Simulation summary

r2SCAN+rVV10 predicts that K4Hf3Se14 [C2/c, No. 15] has an energy of formation of -1.13 eV per atom. r2SCAN+D4 gives IrTe2 [P-3m1] an energy of formation of -0.31 eV per atom. r2SCAN+D4 gives Ge3Te2Se [P3m1, No. 156] an energy of formation of -0.08 eV per atom. r2SCAN gives nickel disulfide [P-3m1, No. 164] an energy of formation of -0.32 eV per atom. In the lab, NiS2 (phase not stated) shows a formation enthalpy of -140 kJ/mol, or -0.49 eV/atom (298 K, from rhombic sulfur). r2SCAN+rVV10 gives RaZnAsF [P4/nmm, No. 129] an energy of formation of -2.06 eV per atom. r2SCAN predicts that K3PtH6 [R-3m, No. 166] has an energy of formation of -0.33 eV per atom. r2SCAN predicts that Ti2CN [R-3m] has an energy of formation of -1.47 eV per atom. r2SCAN gives Cu8Zn9NiS18 [P31m] an energy of formation of -0.60 eV per atom.